Calculated properties

* FeVF₆ in R3̄: MACE-MPA-0 (machine-learned potential) (remark: without LO-TO splitting) ω_max(Γ) 509 1/cm
* AlAsTe₂ in R3m: PBEsol lowest zone-center optical phonon frequency (negative if imaginary) 47.63 1/cm